DFT results

Crystal, Space group, Case, Functional, Remark, Result
Au, Im-3m, "Ca substituting for Au, 1 in 32", SOGGA, -, electronic density of states near the Fermi level (within about 0.4 eV) 0.284 states/eV per atom
Mg3La4, "P2/m, no. 10", "neutral La vacancy defect (VLa) (14-fold site), 28-atom simulation cell", PBEsol, -, electronic density of states near the Fermi level (within about 0.4 eV) 1.306 states/eV per atom
Ti2MoGe2Si4, "C222, no. 21", "substitutional Ga impurity at the Ge site (GaGe), 1 out of 8", BEEF-vdW, -, electronic density of states near the Fermi level (within about 0.4 eV) 0.338 states/eV per atom
Ag2HgGeS2Te2, Fmm2, -, HLE17, -, electronic density of states near the Fermi level (within about 0.4 eV) 0.095 states/eV per atom
BaAg6P2, "P4/mmm, no. 123", "neutral P vacancy defect (VP), 36-atom simulation cell", r2SCAN-L, -, electronic density of states near the Fermi level (within about 0.4 eV) 0.247 states/eV per atom
TmIr2, Fd-3m, "neutral Tm vacancy, 24-atom cell", r2SCAN, "doubtful: the cells may be in different spin or electronic states, so their differences needn't come from the stated change", electronic density of states near the Fermi level (within about 0.4 eV) 1.333 states/eV per atom; spin polarization near E_F -48.44 %; total spin moment m_s of the cell 14.01 μB; largest local spin magnetic moment μ_spin 1.695 μB
Ga3AlN3As, Cm, "neutral F interstitial, 32-atom cell", HSE12s, -, electronic density of states near the Fermi level (within about 0.4 eV) 0.045 states/eV per atom
Ca5Ga2Al, "Fmmm, no. 69", "substitutional In impurity at the Ga site (InGa), 1 out of 8", HSE12s, -, electronic density of states near the Fermi level (within about 0.4 eV) 0.611 states/eV per atom